Calculated properties

delafossite AgRhO2 [R-3m], n-type conduction / r2SCAN+SOC (remark: The undoped crystal's own electrons and holes change the coefficient by 10 μV/K or more up to 10¹⁹ per cm³ at 900 K, and the second set's often at heavier doping and lower temperature too. Those values hang on the gap, and on giving electrons and holes the same relaxation time. r2SCAN usually makes a gap too narrow. HSE06 gives these bands a gap of 2.12 eV) / S at carrier concentration 1e+18 cm⁻³ and T = 900 K -393 uV/K / S at carrier concentration 1e+19 cm⁻³ and T = 900 K -469 uV/K / S at carrier concentration 1e+20 cm⁻³ and T = 900 K -312 uV/K / S at carrier concentration 1e+21 cm⁻³ and T = 900 K -137 uV/K
ordered Hf0.5Ti0.5O2 [P21212], n-type conduction / HSE06+SOC / S at carrier concentration 1e+18 cm⁻³ and T = 900 K -855 uV/K / S at carrier concentration 1e+19 cm⁻³ and T = 900 K -657 uV/K / S at carrier concentration 1e+20 cm⁻³ and T = 900 K -459 uV/K / S at carrier concentration 1e+21 cm⁻³ and T = 900 K -262 uV/K
C12H14O16Zn3 [P-1], holes / r2SCAN+SOC (remark: The holes are so heavy that they may hop rather than move in bands, which the calculation assumes) / S at carrier concentration 1e+18 cm⁻³ and T = 900 K 742 uV/K / S at carrier concentration 1e+19 cm⁻³ and T = 900 K 544 uV/K / S at carrier concentration 1e+20 cm⁻³ and T = 900 K 344 uV/K / S at carrier concentration 1e+21 cm⁻³ and T = 900 K 133 uV/K
CsH5P2O6 [C2/c], holes / r2SCAN+SOC (remark: The holes are so heavy that they may hop rather than move in bands, which the calculation assumes) / S at carrier concentration 1e+18 cm⁻³ and T = 900 K 828 uV/K / S at carrier concentration 1e+19 cm⁻³ and T = 900 K 630 uV/K / S at carrier concentration 1e+20 cm⁻³ and T = 900 K 432 uV/K / S at carrier concentration 1e+21 cm⁻³ and T = 900 K 233 uV/K
Ba2InAlO5 [P63/mmc], positive charge carriers (holes) / r2SCAN+SOC / S at carrier concentration 1e+18 cm⁻³ and T = 900 K 815 uV/K / S at carrier concentration 1e+19 cm⁻³ and T = 900 K 617 uV/K / S at carrier concentration 1e+20 cm⁻³ and T = 900 K 418 uV/K / S at carrier concentration 1e+21 cm⁻³ and T = 900 K 216 uV/K
CuGeON [Pmc21], positive charge carriers (holes) / HSE06+SOC / S at carrier concentration 1e+18 cm⁻³ and T = 900 K 680 uV/K / S at carrier concentration 1e+19 cm⁻³ and T = 900 K 482 uV/K / S at carrier concentration 1e+20 cm⁻³ and T = 900 K 285 uV/K / S at carrier concentration 1e+21 cm⁻³ and T = 900 K 101 uV/K
Li3BN2 [P21/c], electrons / HSE06+SOC / S at carrier concentration 1e+18 cm⁻³ and T = 900 K -667 uV/K / S at carrier concentration 1e+19 cm⁻³ and T = 900 K -469 uV/K / S at carrier concentration 1e+20 cm⁻³ and T = 900 K -274 uV/K / S at carrier concentration 1e+21 cm⁻³ and T = 900 K -108 uV/K
Ba2BiInO6 [Fm-3m], positive charge carriers (holes) / r2SCAN+SOC (remark: The undoped crystal's own electrons and holes change the coefficient by 10 μV/K or more up to 10¹⁹ per cm³ at 300 K, up to 10²⁰ at 600 K and up to 10²¹ at 900 K, and the second set's often at heavier doping and lower temperature too. Those values, of which some even have their sign reversed, hang on the gap, and on giving electrons and holes the same relaxation time. r2SCAN usually makes a gap too narrow. HSE06 gives these bands a gap of 0.89 eV) / S at carrier concentration 1e+18 cm⁻³ and T = 900 K -73 uV/K / S at carrier concentration 1e+19 cm⁻³ and T = 900 K -66 uV/K / S at carrier concentration 1e+20 cm⁻³ and T = 900 K 35 uV/K / S at carrier concentration 1e+21 cm⁻³ and T = 900 K 252 uV/K
Ba2Mg(BO3)2 [R-3m], positive charge carriers (holes) / r2SCAN+SOC / S at carrier concentration 1e+18 cm⁻³ and T = 900 K 735 uV/K / S at carrier concentration 1e+19 cm⁻³ and T = 900 K 537 uV/K / S at carrier concentration 1e+20 cm⁻³ and T = 900 K 341 uV/K / S at carrier concentration 1e+21 cm⁻³ and T = 900 K 165 uV/K
claudetite II (As2O3) [P21/c], electrons / r2SCAN+SOC / S at carrier concentration 1e+18 cm⁻³ and T = 900 K -741 uV/K / S at carrier concentration 1e+19 cm⁻³ and T = 900 K -543 uV/K / S at carrier concentration 1e+20 cm⁻³ and T = 900 K -346 uV/K / S at carrier concentration 1e+21 cm⁻³ and T = 900 K -162 uV/K
FeSi-type OsSi [P213], n-type conduction / HSE06+SOC / S at carrier concentration 1e+18 cm⁻³ and T = 900 K 59 uV/K / S at carrier concentration 1e+19 cm⁻³ and T = 900 K -317 uV/K / S at carrier concentration 1e+20 cm⁻³ and T = 900 K -412 uV/K / S at carrier concentration 1e+21 cm⁻³ and T = 900 K -223 uV/K
RbPt2S3 [R-3m], n-type conduction / HSE06+SOC / S at carrier concentration 1e+18 cm⁻³ and T = 900 K -672 uV/K / S at carrier concentration 1e+19 cm⁻³ and T = 900 K -474 uV/K / S at carrier concentration 1e+20 cm⁻³ and T = 900 K -279 uV/K / S at carrier concentration 1e+21 cm⁻³ and T = 900 K -102 uV/K
Hg2Cr2O8·H2O [C2/c], n-type conduction / HSE06+SOC / S at carrier concentration 1e+18 cm⁻³ and T = 900 K -793 uV/K / S at carrier concentration 1e+19 cm⁻³ and T = 900 K -595 uV/K / S at carrier concentration 1e+20 cm⁻³ and T = 900 K -396 uV/K / S at carrier concentration 1e+21 cm⁻³ and T = 900 K -197 uV/K
Bi3O3S [R-3], n-type conduction / r2SCAN+SOC (remark: The undoped crystal's own electrons and holes change the coefficient by 10 μV/K or more up to 10²¹ per cm³ at 300 K, up to 10²¹ at 600 K and up to 10²¹ at 900 K, and the second set's often at heavier doping and lower temperature too. Those values, of which some even have their sign reversed, hang on the overlap, and on giving electrons and holes the same relaxation time. r2SCAN can close a real gap. HSE06 gives these bands no gap) / S at carrier concentration 1e+18 cm⁻³ and T = 900 K 6 uV/K / S at carrier concentration 1e+19 cm⁻³ and T = 900 K 6 uV/K / S at carrier concentration 1e+20 cm⁻³ and T = 900 K 6 uV/K / S at carrier concentration 1e+21 cm⁻³ and T = 900 K 4 uV/K
Ag2MgGeS4 [Pmn21], electrons / r2SCAN+SOC / S at carrier concentration 1e+18 cm⁻³ and T = 900 K -467 uV/K / S at carrier concentration 1e+19 cm⁻³ and T = 900 K -274 uV/K / S at carrier concentration 1e+20 cm⁻³ and T = 900 K -120 uV/K
BeCN2 [I-42d], positive charge carriers (holes) / r2SCAN+SOC / S at carrier concentration 1e+18 cm⁻³ and T = 900 K 818 uV/K / S at carrier concentration 1e+19 cm⁻³ and T = 900 K 620 uV/K / S at carrier concentration 1e+20 cm⁻³ and T = 900 K 422 uV/K / S at carrier concentration 1e+21 cm⁻³ and T = 900 K 227 uV/K